| crystal | symmetry | system | method | remark | result | measured |
|---|---|---|---|---|---|---|
| NiCuTe | - | (001) thin film, about 12 Å thick (on the ordered crystal's own axes) | MS-PBEl | - | electronic density of states near the Fermi level (within about 0.2 eV) 0.577 states/eV per atom | - |
| NbVMo<sub>2</sub>B<sub>4</sub> | Amm2, no. 38 | carbon at the boron position (site 1 of 3), 1 in 12 | MACE-MPA-0 (machine-learned potential) | - | substitutional energy 2.00 eV | - |
| Sr4ZnIn | - | (110) film, about 8 Å thick, with Al for the outermost In | optB88-vdW | - | E<sub>vac</sub> − E<sub>F</sub> 2.92 eV | - |
| ordered Mg<sub>0.25</sub>Cd<sub>0.75</sub>S<sub>0.5</sub>Se<sub>0.5</sub> | R3m, no. 160 | - | MACE-MPA-0 (machine-learned potential) | - | softest optical mode frequency at q = 0 (negative if unstable) 26.31 cm⁻¹ | - |
| V4InC2Sb | P-6m2 | (11-20) surface, 6.1 Å film | r2SCAN | - | electronic density of states near the Fermi level (within about 0.2 eV) 0.790 states/eV per atom | - |
| NiHfAs2 | Pnma | (001) surface, 19.4 Å film | HSE06 | - | E<sub>vac</sub> − E<sub>F</sub> 4.84 eV | - |
| ordered Mg<sub>0.125</sub>Zn<sub>0.875</sub>Se<sub>0.125</sub>Te<sub>0.875</sub> | Pmm2, no. 25 | - | PET-OMat-S (machine-learned potential) | - | ΔH<sub>f</sub> -0.56 eV/atom | - |
| PbZnSeTe | P3m1, no. 156 | two-dimensional (2D) nanosheet, 3 layers | HSE06+D3 | - | nearest-neighbor distance averaged over all atoms 2.682 angstrom; out-of-plane distance between the outermost atoms 21.87 angstrom; average interlayer distance d 8.418 angstrom | - |
| Mn<sub>5</sub>Fe<sub>2</sub>Ni<sub>3</sub> | P4/mmm, no. 123 | (110) slab, 8.1 Å film | r2SCAN | - | γ<sub>surf</sub> 2.02 J/m² | - |
| TaCu<sub>3</sub>Zn<sub>2</sub> | P4/mmm, no. 123 | - | vdW-DF3-opt2 | - | electronic density of states near the Fermi level (within about 0.4 eV) 0.413 states/eV per atom | - |
| Co<sub>2</sub>Pt<sub>6</sub>Ni | Fmmm, no. 69 | - | EAM (force field) | - | incompressibility 249 GPa | - |
| Nb<sub>4</sub>AuAlC<sub>2</sub> | P-6m2, no. 187 | - | r2SCAN | - | a-axis lattice constant 3.146 angstrom; lattice constant c 13.81 angstrom; ρ 8.690 g/cm3; nearest-neighbor distance averaged over all atoms 2.355 angstrom; minimum atomic pair distance r<sub>min</sub> 2.169 angstrom | - |
| zinc tantalate (ZnTa<sub>2</sub>O<sub>6</sub>) | C2/m, no. 12 | - | PBEsol+U | - | electron effective mass 0.88 m_0 | - |
| Pt<sub>5</sub>Ag<sub>6</sub> | Cm, no. 8 | neutral silver vacancy defect (site 6 of 6), 33-atom cell | r2SCAN | - | electronic density of states near the Fermi level (within about 0.4 eV) 0.525 states/eV per atom | - |
| TaNb<sub>8</sub> | I4/mmm, no. 139 | neutral nitrogen at an interstitial site, 27-atom cell, Ta-rich | HSE06 | doubtful: it includes the strain energy of another functional's geometry | E<sub>f</sub> -3.06 eV | - |
| ScHf<sub>2</sub>Zr<sub>4</sub>Ti | P4/mmm, no. 123 | neutral titanium self-interstitial, 32-atom cell | r2SCAN+SOC | - | electronic density of states near the Fermi level (within about 0.4 eV) 1.383 states/eV per atom | - |
| Ge<sub>2</sub>Si<sub>3</sub>C<sub>3</sub> | Pm, no. 6 | nitrogen at the carbon position (site 1 of 3), 1 in 12 | r2SCAN+SOC | - | electronic density of states near the Fermi level (within about 0.4 eV) 0.162 states/eV per atom | - |
| Ta<sub>3</sub>AsP<sub>2</sub> | P-6m2, no. 187 | (11-20) slab, 5.0 Å film | HSE06 | - | electronic density of states near the Fermi level (within about 0.2 eV) 0.571 states/eV per atom | - |
| BaZnBiSb | I4/mmm, no. 139 | - | SG4 | doubtful: it includes the strain energy of another functional's geometry | ΔH<sub>f</sub> -0.59 eV/atom | - |
| Li<sub>2</sub>SrGeS<sub>4</sub> | I-42m, no. 121 | (100) slab, 13.0 Å film | HSE06 | - | computed E<sub>gap</sub> 3.42 eV | bulk Li2SrGeS4 (tetragonal, I-42m): band gap 3.75 eV |
| Ge<sub>3</sub>S<sub>2</sub>I<sub>2</sub> | C2/m, no. 12 | two-dimensional (2D) nanosheet, 1 layer | r2SCAN+rVV10 | - | IP 5.40 eV | - |
| U<sub>2</sub>Ni<sub>2</sub>Sn | P4/mbm, no. 127 | (100) slab, 6.7 Å film | PET-OMat-S (machine-learned potential) | - | γ<sub>surf</sub> 1.53 J/m² | - |
| NbRhCo2 | P4/mmm | neutral Rh vacancy, 32-atom cell, from the pure elements | PBEsol | - | E<sub>f</sub> 2.84 eV | - |
| AgHg<sub>2</sub>InSe<sub>2</sub>S<sub>2</sub> | Fmm2, no. 42 | - | LDA | doubtful: it includes the strain energy of another functional's geometry | mixing energy relative to AgHg<sub>2</sub>InS<sub>4</sub> and AgHg<sub>2</sub>InSe<sub>4</sub> in the I-42m structure 3.976 meV atom⁻¹ | - |